DFT results

We ran unimolecular rate theory on CCSD(T)//PBE0-D3(BJ) on gaseous AlH2(EtCp) (10 Pa in 100 Pa of N2) (remark: the same calculation in ωB97M-V missed its lab check on main-group rates) and found that its decadic logarithm of the maximum total rate coefficient for single-step unimolecular decomposition in s⁻¹ at 100 °C is -14.9, its decadic logarithm of the maximum total rate coefficient for single-step unimolecular decomposition in s⁻¹ at 200 °C is -8.9, its decadic logarithm of the maximum total rate coefficient for single-step unimolecular decomposition in s⁻¹ at 300 °C is -5.0, its decadic logarithm of the maximum total rate coefficient for single-step unimolecular decomposition in s⁻¹ at 400 °C is -2.3 and its temperature at which the maximum estimate of the total one-step unimolecular dissociation rate reaches 0.01 s⁻¹ is 410 °C. We ran r²SCAN+rVV10 on rescaled rev-vdW-DF2 geometries on the Si-terminated NiSi₂(111) slab with one W atom substituted for Si in its uppermost atomic plane (W displaced from the lattice site after relaxation) (remark: the same calculation in rev-vdW-DF2 missed its lab check on pure metals) and found that its substitutional energy of W at the Si site (μ_W and μ_Si from the pure solids) is 1.40 eV and its segregation energy E_seg with respect to the same type of site at a depth of 4.6 Å (negative if this site is favoured) is -0.43 eV.